{"compound": "Ti₃Se₅Te", "space_group": "P3m1, No. 156", "method": "rVV10", "volume per atom [Å³ per atom]": 23}
{"compound": "GePtO₄", "space_group": "Cmmm, No. 65", "method": "GGA-PBEsol", "volume per atom [Å³ per atom]": 10}
{"compound": "Pb₅Si₇", "space_group": "P3m1, No. 156", "method": "r²SCAN", "volume per atom [Å³ per atom]": 28}
{"compound": "Ca₂RhNi₂", "space_group": "Immm, No. 71", "method": "r²SCAN", "volume per atom [Å³ per atom]": 18}
{"compound": "Mg₂Mn₂SeTe₃", "space_group": "P-4m2, No. 115", "method": "GGA-PBEsol", "remark": "not the ground state", "volume per atom [Å³ per atom]": 30}
{"compound": "BeZnS₂", "space_group": "P-4m2, No. 115", "system": "under uniaxial strain of -1.5% in the [001] direction", "method": "PET-OMat-S (machine-learned potential)", "volume per atom [Å³ per atom]": 17}
{"compound": "L12 CrNi₃", "system": "under uniaxial strain of +2% in the [001] direction", "method": "GGA-PBEsol", "volume per atom [Å³ per atom]": 11}
{"compound": "half-Heusler LuPdBi", "method": "optB86b-vdW+U", "volume per atom [Å³ per atom]": 24}